Within r2SCAN+rVV10, hydroxylated rutile SnO2(110), with 4.7 terminal OH and 4.7 bridging OH per nm², after adsorbing 1.6 HF per nm² (lateral cell area of 1.29 nm²) (remark: from a provisional projection; sensitive to the slab's thickness) is found to have a mean F-Sn ICOHP for added F bonded to 1 Sn of -5.07 eV and a mean F-Sn bond order (ICOBI) for added F bonded to 1 Sn of 0.46.